When Co4Nb2Si3 in P-3m1, trigonal (constrained to the Nb2Co4Al3 lattice) is calculated with PBEsol, the magnetic moment per atom is 0.41 μB/atom.
We ran r2SCAN on Fe4Co4PtNi in Amm2 and found that its magnetic moment per atom is 1.94 μB/atom.
When Fe13Ge3 in Pm-3m, cubic (-1.5% uniaxial strain parallel to [111]) is calculated with PBEsol, the magnetic moment per atom is 1.51 μB/atom.
When PSeV in Immm, orthorhombic is calculated with PBEsol, the magnetic moment per atom is 0.10 μB/atom.